First-principles data

An O atom (bonded to 2 In and 1 Zn at 1.91 to 2.17 Å) in InGaZnO₄ quenched into the amorphous state at 270 K ps⁻¹ (quenched sample no. 8, free of defects) was studied in LAK on r2SCAN geometries (remark: such values missed their lab check; a learned potential made the glass), where its quadrupole coupling C_Q of ¹⁷O equals -3.48 MHz.
The etch step (*O)2SiF2 + HF(g) + HF(g) → (*O)SiF3 + *OH + HF(g) (HF breaking the Si-O back bond, with a second HF as the proton's relay; once the site has reacted with 1 HF) on amorphous SiO₂ surface with an OH density of 4.1 nm⁻² (initial Si site coordination: 2 F at 1.57/1.57 Å + 2 O at 1.61/1.61 Å, A_cell = 1.45 nm²) was studied in ωB97M-V//r2SCAN+rVV10 with a CCSD(T) cluster correction (remark: r2SCAN+rVV10 missed its lab check on barriers; one patch of a glass that a learned potential made; one site of one small amorphous model; the surface is metastable, as it has a lower form), where its activation barrier (from the adsorbed state) equals 1.51 eV, its transition-state energy (relative to the separated reactants) equals 0.44 eV and its reverse barrier (from the adsorbed products) equals 1.26 eV.